DFT results

1. GaTaO4 (Pnc2, orthorhombic), Mo atom occupying a Ga lattice site (Mo_Ga): r2SCAN, against HSE06's band edges donor ionization energy ΔE_D from the conduction band edge 1.72 eV, E_A − E_V 4.50 eV, distance of the deepest charge transition level from the closer band edge 2.34 eV
2. CeCu3Mn4O12(110) slab (Im-3, cubic): r2SCAN meta-GGA r2SCAN-calculated oxygen adsorption energy ΔE_O 2.386 eV, energy of adsorption of OOH (r²SCAN meta-GGA) 2.63 eV, ΔE(O*) − ΔE(OOH*) computed with r2SCAN -0.25 eV
3. Tl2Ni3S4 (Fmmm, orthorhombic): r2SCAN meta-GGA V/N 20.8 Å^3/atom
4. AgMg2InS4(110) slab (Pmn2_1, orthorhombic), slab: large: the study of adsorption in HSE06+D4 (starting from r2SCAN's structures) CO adsorption energy (HSE06+D4) -0.58 eV
5. La2Sn2SiO9 (C2/m, monoclinic): an optimally tuned hybrid (PBE-based) tuned amount of Fock exchange in the short range 24.7 %, Wannier spread Ω of the orbital used for tuning 1.29 Å²
6. Na4GaTiGe2O8(PO4) (Cc, monoclinic): r2SCAN meta-GGA ΔE_f -2.26 eV/atom
7. SrGa4O7 (C2/c, monoclinic): r2SCAN meta-GGA incompressibility 102 GPa
8. Ge2Te2S (Cmc21), (150) surface: r2SCAN+rVV10 work function Φ 5.13 eV
9. ecandrewsite (ZnTiO3): DD-RSH-CAM with spin-orbit coupling computed E_g 5.91 eV; vs observed: band gap 3.06 eV
10. MoCoB2(210) slab (Pnma, orthorhombic), spin-unpolarized: r2SCAN meta-GGA surface energy σ 2.69 J/m²
11. Ag2InBO4 (I-4, tetragonal): the study of doping limits (r2SCAN, against HSE06's band edges) n-type pinning energy below the CBM -0.01 eV
12. LiHg2AlSe4 (I-4, tetragonal): r2SCAN+rVV10 ΔE_f -0.73 eV/atom